DFT results

Task: estimate the PBE+D3(BJ) result for hexagonal VSnS2Se2 (P-6m2, No. 187).
Answer: mean atomic volume 20.4 Å3/atom

Task: estimate the r2SCAN result for monoclinic Ni3Pd2 (C2/m, No. 12) (AFM stacking of FM (010) layers).
Answer: mean atomic volume 12.6 Å3/atom

Q: What does HSE06@PBE give for CaSeO4 (I41/a) (on the lattice of CaMoO4)?
A: The calculated VBM–CBM gap is 5.11 eV.

Q: What does PBE0@PBE give for a sheet of PbSeO3 (+3% biaxial strain in its plane)?
A: The E_vac − E_VBM is 7.24 eV.